Simulation summary

We ran DD-PBE0 on V_OH defect (one H inside an O vacancy) in a-In-Ga-Mg-O with In:Ga:Mg = 1:1:1 (over 12 sampled electron-trap-capable sites, E_C − E_F = 0 eV) (remark: a learned potential made the glass; not checked against measurements) and found that its fraction of sites for which q = -1 is the stable charge state is 83 % and its fraction of sites for which q = +1 is the stable charge state is 17 %.